First-principles data

| Crystal | Case | Method | Remark | Result |
|---|---|---|---|---|
| B- and P-doped silica glass with B:P:Si = 3:2:14 (simulated as Si28B6P4O75) | reaction P-O + HCl → P-Cl + H-O of one molecule with one P-O bond, attack on P with 4 O ligands, at one bond of length 1.56 Å selected for a low TS, leaving O attached to 1 P and 1 Si at 134° relative to the bond | r²SCAN+rVV10 | the glass is a bond-switching model; other bonds change too; the highest of 2 saddles | ZPE correction to the TS energy (relative to the gas-phase molecule and the empty glass) 0.04 eV |
| H12Si108 model of a-Si:H with 10% H | reaction Si-H + NH3 → Si-NH2 + H2 of one molecule with one Si-H bond, one typical site, bond length 1.5 Å, first shell of attacked Si: H 1.50 Å, Si 2.33 Å, Si 2.35 Å, Si 2.48 Å, first shell of leaving H: 1 Si | r²SCAN+rVV10 | a learned potential made the glass; some cells of the glass have a lower form; the highest of 2 saddles | ZPE correction to the TS energy (relative to the gas-phase molecule and the empty glass) -0.06 eV |
| bare θ-TaN(0001), Ta-terminated | etch step SF6(g) → 3 F (each on 1 Ta) + SF3 (near the surface, with no covalent bond to it), where the SF3 is held as a cation (SF6 breaking its S-F bond), cell area 0.89 nm² | r²SCAN+rVV10 | its electronic state is in doubt; the surface is metastable, as it has a lower form | zero-point energy correction to the transition-state energy, relative to the separated reactants -0.09 eV; ZPVE correction to the adsorption energy before reaction 0 eV; zero-point correction to ΔEr, infinitely separated reactants to product -0.17 eV |
| amorphous SiOCN with 11% H (modelled as Si40O40N18C10H14) | reaction Si-O + HCl → Si-Cl + H-O of one molecule with one Si-O bond, at one 1.62 Å bond picked as typical, with the attacked Si bonded to 3 O and 1 N, and the leaving O to 2 Si at an angle of 120° to the bond | r²SCAN+rVV10 | the glass is a bond-switching model; rough, as the saddle's unstable mode wasn't resolved; the attacked bond doesn't fully break; a higher saddle may lie on the way | ZPE correction to the TS energy (relative to the gas-phase molecule and the empty glass) 0.11 eV |
| SnO2 with an amorphous structure | reaction Sn-O + NH3 → Sn-NH2 + H-O of one molecule with one Sn-O bond, local geometry of one bond selected for a low transition state: length 2.01 Å, Sn–O–Sn angles involving it 132° and 138°, 6 O nearest neighbours at the attacked Sn, 3 Sn at the leaving O | r²SCAN+rVV10 | a learned potential made the glass; other bonds change too; the attacked bond doesn't fully break | ZPE correction to the TS energy (relative to the gas-phase molecule and the empty glass) 0.04 eV; ZPE correction to the reaction energy (from the gas-phase molecule and pristine glass) 0.15 eV |